First-principles data

Rh by GFN1-xTB (tight binding) → longitudinal sound speed in the polycrystalline material 5.065 km s⁻¹, transverse sound velocity vt of the polycrystalline aggregate 2.674 km s⁻¹, Debye characteristic temperature from elastic data 367.2 K [measured: longitudinal speed of sound = 6190 m/s, transverse speed of sound = 3470 m/s, Debye temperature = 480 K (fcc)]
Al4P3As (space group Amm2, no. 38) by PBE → longitudinal sound speed in the polycrystalline material 7.225 km s⁻¹, transverse sound velocity vt of the polycrystalline aggregate 4.123 km s⁻¹, Debye characteristic temperature from elastic data 490.6 K
antiperovskite La3InN (space group Pm-3m, no. 221) by PET-OMat-S (machine-learned potential) → longitudinal sound speed in the polycrystalline material 4.210 km s⁻¹, transverse sound velocity vt of the polycrystalline aggregate 2.467 km s⁻¹, Debye characteristic temperature from elastic data 270.8 K
L12-ordered Au3Ag by LDA → longitudinal sound speed in the polycrystalline material 3.522 km s⁻¹, transverse sound velocity vt of the polycrystalline aggregate 1.384 km s⁻¹, Debye characteristic temperature from elastic data 183.0 K